First-principles data

C8H12Cl6N6O2Sn (P-1); r2SCAN+rVV10; electric field gradient Vzz at Sn: 2.84 ×10²¹ V/m²; quadrupole asymmetry parameter for tin: 0.69; electric field gradient Vzz at O: -13.5 ×10²¹ V/m²; quadrupole asymmetry parameter for oxygen: 0.54; magnitude of the O quadrupole coupling constant: 8.35 MHz; highest O NQR frequency: 2.38 MHz
Ti6Ga2C (P-62m); r2SCAN; number of 3d electrons per titanium atom in filled states: 2.9; mean energy of the filled titanium 3d states measured from the Fermi level: -1.41 eV; number of 4s electrons per gallium atom in filled states: 1.2; mean energy of the filled gallium 4s states measured from the Fermi level: -6.68 eV; number of 4p electrons per gallium atom in filled states: 2.6; mean energy of the filled gallium 4p states measured from the Fermi level: -2.31 eV
O7Si2Sn2 (P-1); r2SCAN; average Bader charge of Sn: 2.11 e; average Bader charge of Si: 3.32 e; average Bader charge of O: -1.55 e
BiSc6S3 (P21/m); r2SCAN; magnetic moment: 0.0 μB/atom
FeH8Mg2Na2 (Pbam); r2SCAN; magnitude of the Mg quadrupole coupling constant: 4.80 MHz; highest Mg NQR frequency: 1.44 MHz; electric field gradient Vzz at Fe: 2.98 ×10²¹ V/m²; quadrupole asymmetry parameter for iron: 0.39
AsBaPt3 (Cmcm); r2SCAN; Fermi-level DOS projected onto Ba 5d orbitals (per eV per Ba atom): 0.24; Fermi-level DOS projected onto Pt 5d orbitals (per eV per Pt atom): 0.39; Fermi-level DOS projected onto As 4s orbitals (per eV per As atom): 0.096; Fermi-level DOS projected onto As 4p orbitals (per eV per As atom): 0.55
C2FePu (P4/nmm); r2SCAN; ωp: 1.22 eV; rms Fermi velocity ⟨v_F²⟩^(1/2): 1.28 ×10⁵ m/s; ρλ: 46.7 ×10⁻¹⁶ Ω m²; minimum unscreened plasma frequency: 1.14 eV; largest principal value of ωp: 1.36 eV; product of bulk resistivity and mean free path (ρ0λ) along the optimal axis: 38.2 ×10⁻¹⁶ Ω m²
V3Fe2 (P4/mmm); r2SCAN; ε2 at 0.5 eV excluding the intraband (Drude) term: 86; ε2 at 0.75 eV excluding the intraband (Drude) term: 53; ε2 at 1 eV excluding the intraband (Drude) term: 37; ε2 at 1.25 eV excluding the intraband (Drude) term: 32; ε2 at 1.5 eV excluding the intraband (Drude) term: 27; ε2 at 2 eV excluding the intraband (Drude) term: 21